Calculated properties

| Compound | System | Functional | Remark | Result |
|---|---|---|---|---|
| HBr-covered InP(110) (6.1 HBr/nm², initially bare) | 1.47 nm² supercell | r²SCAN+rVV10 | a rebuilt layer, which a real surface needn't reach; from a provisional projection | mean ICOHP of the intact back bonds to In before the modification (surface P bonded to 1 H of the added atoms) -4.71 eV; mean ICOHP of the intact back bonds to In after the modification (surface P bonded to 1 H of the added atoms) -4.47 eV |
| surface obtained by adsorbing 6.8 HBr per nm² on the bare (111) face of bixbyite-structured In<sub>2</sub>O<sub>3</sub> | 1.78 nm² supercell | r²SCAN+rVV10 | a rebuilt layer, which a real surface needn't reach; from a provisional projection | mean ICOHP of the intact back bonds to In before the modification (lifted surface O bonded to 1 H of the added atoms) -4.16 eV; mean ICOHP of the intact back bonds to In after the modification (lifted surface O bonded to 1 H of the added atoms) -3.68 eV |